Simulation summary

Within DFT (r2SCAN), the 99Ru Mössbauer spectrum of HfTiMnRu [F-43m] is found to have an isomer shift (IS) at the Ru site relative to Ru metal of 0.09 mm/s and an e²qQ for Ru of 0.00 mm/s.